{"compound": "La₂Ge₂Te₇", "space_group": "C2/m", "method": "PBEsol", "mean distance from the La site to its 4 nearest neighbours [Å]": 3.169}